Calculated properties

Calculations on the vapor-phase elimination of atomic O from OsO2Cl to give OsOCl with B2GP-PLYP-D3(BJ)//ωB97X-D3(BJ) (remark: not checked against measurements; includes a large, rough spin-orbit shift) yield a BDE(0 K) of 6.17 eV.
With rev-vdW-DF2, we obtain for the band of the bend of CH bonded to two C and Hf (the 8th highest in wavenumber of 8 such; one mode per cell) at the reacting site after the step O-H* + Hf(MeCp)2Me(OMe) → O-Hf(MeCp)2(OMe)* + CH4 on hydroxylated α-Al2O3(0001) surface with 15.3 bridging OH groups per nm² (in-plane cell area of 1.4 nm²) (remark: not checked against measurements; the product may have lower forms) an IR intensity per cell with the field normal to the surface of 9.7 km/mol.
With rev-vdW-DF2, we obtain for the reaction Ta((CH3)3CN)(N(CH3)2)* → Ta((CH3)3CN)* + N(CH3)2* on Si-terminated TaSi2(10-12) (remark: this method missed its lab check; the barrier may be too low, as DFT didn't follow the whole path) a transition-state energy relative to the adsorbed reactant of 1.18 eV.
Calculations on reacted HfCp(NMe2)3 (turned into C11H24HfN3 (with H from the slab, on O)) on OH-terminated anatase TiO2(001) (4.7 terminal OH nm⁻²) (surface concentration Γ = 0.78 nm⁻²) with r2SCAN on r2SCAN+rVV10 geometries (remark: the real surface's full reconstruction is left out; other products may be lower) yield a vacuum level (VL) shift due to the adsorbate, referenced to the adsorbate-free surface of -0.67 eV.
With scalar-relativistic CCSD(T), we obtain for the isolated neutral Ca–I diatomic system (state: lowest found, energy reference: free atoms) (remark: not checked against measurements) a pair interaction energy at an interatomic distance of 1.3 Å of 63.42 eV, a pair interaction energy at an interatomic distance of 1.4 Å of 45.09 eV, a pair interaction energy at an interatomic distance of 1.5 Å of 31.92 eV, a pair interaction energy at an interatomic distance of 1.6 Å of 22.49 eV, a pair interaction energy at an interatomic distance of 1.8 Å of 10.35 eV and a pair interaction energy at an interatomic distance of 2 Å of 3.603 eV.
Calculations on an In atom (neighbours O at 2.08, 2.09 and 2.16 Å; nearest metal Ga at 3.32 Å; 2.11 Å from the defect) with the most spin in its sphere at an O vacancy (charge +1; the missing O was bonded to 2 In and 1 Zn; nearest metals In at 2.1 Å, Zn at 2.5 Å, In at 2.5 Å, Ga at 3.1 Å and Ga at 3.6 Å) in amorphous InGaZnO4 of low density (4.75 g/cm³) with DFT-r2SCAN (remark: a learned potential made the glass; this form is never the stable one in HSE06) yield a s-orbital spin population in the atom's PAW sphere of 0.164 electrons, a p-orbital spin population in the atom's PAW sphere of 0.090 electrons and an atomic d spin population ρ_d within the PAW radius of 0.000 electrons.
With DFT-PBEsol, we obtain for monolayer SnTe in the SnS structure (-2% uniaxial zigzag strain, no in-plane Poisson relaxation, optimization started from the polar phase) (remark: not checked against measurements; it has no polar well) a valence band edge E_v relative to the vacuum above the top surface of -3.779 eV and a vacuum-aligned CBM (top-side vacuum reference) of -3.462 eV.
Calculations on a substitutional lithium impurity (Li_Si) in Si (charge state -1, 2 unpaired electrons) with DFT-HSE06 (remark: rough, as its electronic state depends on the k-points) yield a distance between Li and its nearest Si neighbour of 2.41 Å and a 2nd to 4th shortest Li–Si interatomic distance of 2.43 Å.
Calculations on gaseous MnMe(CO)3 (name: tricarbonyl(methyl)manganese) with PBE0-D3(BJ)//ωB97X-D3(BJ) (remark: not checked against measurements; the double hybrid and the other functionals disagree; a ground state's spin is unsure) yield an EA (vertical) of 1.43 eV and an adiabatic electron affinity of 1.81 eV.
Calculations on the Langmuir–Hinshelwood reaction O* + H2O* → 2 OH* on Pt(111) with RPBE//rev-vdW-DF2 (remark: not checked against measurements) yield a reaction energy for separately adsorbed reactants and products of 0.71 eV.
With r2SCAN+rVV10//rev-vdW-DF2, we obtain for the reaction SiCl2N(C(CH3)(NCH3))(CH3)* → SiClN(C(CH3)(NCH3))(CH3)* + Cl* on Ni-terminated δ-Ni2Si(100) (axes b < a < c) (remark: the same calculation in rev-vdW-DF2 missed its lab check) a transition-state energy relative to the adsorbed reactant of 0.15 eV.
Calculations on platinum substituting for gallium (Pt_Ga) in GaN (μ_tot(q = +2) = 1 μB, μ_tot(q = +1) = 2 μB) with DFT-r2SCAN (remark: from an extrapolated curve; such barriers missed their lab check, and real ones can be far lower) yield a classical electron trapping barrier from configuration-coordinate potential energy curves, defect charge +2 before capture of 2.38 eV.
Calculations on the reaction Al-N + H2O → Al-OH + H-N of one molecule with one Al-N bond in amorphous Al3O3N (at one 1.87 Å bond picked for a low transition state, with the attacked Al bonded to 3 O and 1 N, and the leaving N to 4 Al at angles of 87°, 116° and 129° to the bond) with PBE0-D3(BJ) on r2SCAN+rVV10 geometries (remark: the same calculation in r2SCAN+rVV10 missed its lab check on reaction energies; a learned potential made the glass; other bonds change too; the search is unsure in glasses with a metal; the attacked bond doesn't fully break) yield a reaction energy relative to the gas-phase molecule and the pristine glass (negative = exothermic) of 0.21 eV.
With transition-state theory on optB88-vdW//r2SCAN+rVV10, we obtain for the reaction CH3O3S* + H2O → MeSO3H + OH* at a full inhibitor layer of methanesulfonic acid (bound by MeSO3H → CH3SO3* + ½ H2; 6.1 per nm²) on clean W(110) surface (1.48 nm² slab cell, gas phase at 10 Pa) (remark: r2SCAN+rVV10 missed its lab check on layers' densities and losses; a higher saddle may lie on the way; a lower path may exist; includes a rearrangement of the surface; the top comes before the co-reactant splits) an Arrhenius parameter E_a for the rate constant from the adsorbed state at 250 °C of 2.02 eV and a base-10 logarithm of the unimolecular rate constant from the adsorbed state in s⁻¹ at 250 °C of -6.3.
Calculations on wurtzite-structure GaN with 8.33% of its cation sites occupied by Y (σ = 0, Ga44Y4N48 SQS (one configuration), homogeneous P reversal, wurtzite → h-BN-like → inverted wurtzite) with DFT-r2SCAN yield a ferroelectric polarization P_s along c, half of the total reversal 2P_s of 126.6 μC/cm2.
With r2SCAN-D4//ωB97X-D3(BJ), we obtain for the gas-phase dissociative ionization e⁻ + GaCl2(StBu) → GaCl2 + StBu⁺ (rearranged) + 2 e⁻ (remark: not checked against measurements) a thermochemical threshold at 0 K of 9.48 eV.
With ωB97M(2) with measured sublimation enthalpies, we obtain for the reaction 2 MoOCl3(g) + Si2H6(g) → Mo(s) + MoO2Cl2(g) + 2 SiCl2(g) + 3 H2(g) (remark: the same calculation in ωB97M-V missed its lab check) an enthalpy of reaction at 298 K of -0.66 eV.
With rev-vdW-DF2, we obtain for the AlCl3 molecule adsorbed on the bare (001) facet of W2N in the tetragonal β-Mo2N structure (coverage 0.68 per nm², reacted: split into AlCl2 (on W) and Cl (on W), 1 Al-Cl bond opened) (remark: the same calculation in r2SCAN+rVV10 missed its lab check; counts from the monomer, though the vapour can be largely dimers; the surface is metastable, as it has a lower form; other products may be lower) an E_ads for reactive adsorption from the gas phase (negative if exothermic) of -3.57 eV.
With PBE0-D3(BJ)//ωB97X-D3(BJ), we obtain for the gas-phase dissociative electron attachment e⁻ + POBr3 → PBr3 + O⁻ (remark: not checked against measurements) a thermochemical threshold at 0 K of 3.63 eV.
With HSE06 on r2SCAN geometries, we obtain for an O atom (bonded to 3 In; 1.64 Å from the defect) at interstitial H (charge +1; as a hydroxyl; nearest metals In at 2.5 Å, In at 2.5 Å, In at 2.7 Å, In at 2.8 Å and In at 2.9 Å) in amorphous In2O3 (remark: such values missed their lab check; a learned potential made the glass) a C_Q(¹⁷O) of 4.05 MHz.
Calculations on one Xe atom in a-SiO2 with OH:Si = 1:6 (Si36O75H6 cell) with r2SCAN on r2SCAN+rVV10 geometries (remark: not checked against measurements; the glass is a bond-switching model) yield an overall permeation barrier along the optimal minimum-energy path (MEP) through the glass, referenced to the isolated gas species (5-cell median) of 2.22 eV and a median diffusion barrier over 5 cells (highest point on the lowest-barrier path through the glass, relative to the lowest-energy site) of 2.31 eV.
Calculations on the aqueous complexation reaction [Ga(H2O)6]³⁺ + C7H5O2⁻ = [Ga(C7H5O2)(H2O)5]²⁺ + H2O (ligand, in any protonation state: benzoate) with ωB97M-V/C-PCM//B3LYP-D4 with no outer waters (remark: the same calculation in ωB97M-V/SMD missed its lab check) yield a log10 of the stability constant at 25 °C of 22.1.
With PBEsol on r2SCAN geometries, we obtain for one extra Pb atom in 7% F fluorosilicate glass (SiOF) (q = 0, average of the lowest-energy sites of the cells) (remark: not checked against measurements; the glass is a bond-switching model) a solution energy relative to bulk Pb of 3.12 eV and a solution energy relative to a free Pb atom of -0.22 eV.
With rev-vdW-DF2//r2SCAN+rVV10, we obtain for the etch reaction Co(s) + 2 HCl(g) + 2 CO(g) → CoCl2(CO)2(g) + H2(g) of solid Co (P63/mmc) (remark: only r2SCAN+rVV10 has a lab check's verdict; another spin state is close in energy) an overall reaction energy per atom removed of -0.84 eV.